DFT results

PbHfSi₂O₈ (space group I4̄m2) by PET-OMat-S (machine-learned potential) → lowest optical phonon frequency at Γ (imaginary shown as negative) 125.5 cm^-1, lattice thermal conductivity (κxx + κyy + κzz)/3 at 300 K 9.224 W/m·K, lattice contribution to the thermal conductivity normal to the c axis at 300 K 8.424 W/m·K, c-axis lattice thermal conductivity at 300 K 10.82 W/m·K, isotropic average of the lattice thermal conductivity tensor at 300 K in the absence of isotopic disorder 9.257 W/m·K